First-principles data

C$_{6}$H$_{6}$BrCdNO$_{3}$ [P$\bar{1}$]; r2SCAN+rVV10 shifted to the HSE06 gap; refractive index at long wavelengths 1.74; electronic permittivity 3.02; refractive index at 589 nm 1.77; birefringence at long wavelengths 0.251; birefringence at 589 nm 0.278; Abbe number 30
Mg3Zn11 [Immm]; DFT (r2SCAN); absorption of a small sphere in water (400 to 700 nm) 6.8 μm²/μm³; absorption of a small sphere in water (700 to 1350 nm) 2.1 μm²/μm³